DFT results

Within r2SCAN, tetragonal BaTiO3 in P4mm (remark: doubtful: it includes the strain energy of another functional's geometry) is found to have an energy relative to the R3m structure of 1.88 meV/atom. wurtzite SiC was studied in r2SCAN, where its energy relative to the R3m structure equals 4.17 meV/atom. GeSe in #186 was studied in r2SCAN+rVV10 (remark: doubtful: it includes the strain energy of another functional's geometry), where its energy relative to the R3m structure equals 179.0 meV/atom. zinc-blende ZnS was studied in PBE, where its energy relative to the R3m structure equals -1.26 meV/atom. Within WC, cubic perovskite PbTiO3 (remark: doubtful: it includes the strain energy of another functional's geometry) is found to have an energy relative to the R3m structure of 11.05 meV/atom. zinc-blende Si0.5Sn0.5 was studied in GFN1-xTB (tight binding), where its energy relative to the R3m structure equals -4.47 meV/atom. monoclinic InSe in #12 was studied in r2SCAN+D3(BJ) (remark: doubtful: it includes the strain energy of another functional's geometry), where its energy relative to the R3m structure equals 22.55 meV/atom. Within SevenNet-l3i5+D3(BJ) (machine-learned potential), 4H-CdI2 in #186 is found to have an energy relative to the R3m structure of 0.30 meV/atom. Within PBE, rhombohedral KNbO3 in R3m (started as Cc) is found to have an energy relative to the R3m structure of -0.06 meV/atom. SrTiO3 in Amm2 was studied in TPSS (remark: doubtful: it includes the strain energy of another functional's geometry), where its energy relative to the R3m structure equals 0.24 meV/atom. O3-type NaVS2 was studied in LDA (remark: doubtful: it includes the strain energy of another functional's geometry), where its energy relative to the R3m structure equals -15.20 meV/atom. BiP in #186 was studied in MACE-MPA-0 (machine-learned potential), where its energy relative to the R3m structure equals 124.7 meV/atom. BiSb in #216 was studied in PET-OMat-S (machine-learned potential), where its energy relative to the R3m structure equals 238.9 meV/atom. ordered PbS0.5Se0.5 in #123 was studied in PBEsol (remark: doubtful: it includes the strain energy of another functional's geometry), where its energy relative to the R3m structure equals -287.6 meV/atom. ordered Cd0.5Zn0.5Se in #156 was studied in CHGNet 0.3.0 (machine-learned potential), where its energy relative to the R3m structure equals 0.60 meV/atom.